Calculated properties

HSE06 predicts that Ti_C in 4H-silicon carbide (4H, h-site C, charge +1, 1 unpaired electron, Ti relaxed away from the site, interstitial-plus-vacancy-like) (remark: from a small supercell, whose images affect the defect strongly) has a minimum titanium–silicon separation within the combined coordination environment of Ti and its starting site of 2.18 Å, a stretching constant k(Ti–Si) for the nearest Si among atoms neighboring Ti or its starting site of 17.4 eV/Å², a d(Ti–C) for the 2 closest C neighboring Ti or its starting site of 2.19 Å, a Ti–C stretching force constant for the 2 nearest C atoms among the neighbors of Ti and of its initial site of 7.5 eV/Å², an interatomic distance from Ti to each of its 2nd to 3rd nearest Si among the neighbours of Ti and of its original site of 2.29 Å and a Ti–Si stretching force constant for the 2nd to 3rd nearest Si atoms among the neighbors of Ti and of its initial site of 13.1 eV/Å².